DFT results

When the dissociation of adsorbed AlCl3F into adsorbed AlCl3 and F on the Al/Ru-terminated RuAl(110) surface is calculated with harmonic transition-state theory on optB88-vdW//rev-vdW-DF2 (remark: the same calculation in rev-vdW-DF2 missed its lab check on barriers; DFT didn't follow the whole path), the log10(k_f/s⁻¹) at 200 °C is 4.6, the log10(k_f/s⁻¹) at 300 °C is 6.0, the log10(k_f/s⁻¹) at 400 °C is 7.1 and the log10(k_rev/s⁻¹) at 300 °C, per site at unit coverages is 8.1.
We ran harmonic transition-state theory on optB88-vdW//rev-vdW-DF2 on the elementary step CHCHCCH* + * → C2H2* + CHC* on Al-terminated NiAl(100) (remark: the same calculation in rev-vdW-DF2 missed its lab check on barriers) and found that its log10(k_f/s⁻¹) at 200 °C is -3.7, its log10(k_f/s⁻¹) at 300 °C is -0.7, its log10(k_f/s⁻¹) at 400 °C is 1.4 and its log10(k_rev/s⁻¹) at 300 °C, per site at unit coverages is -0.5.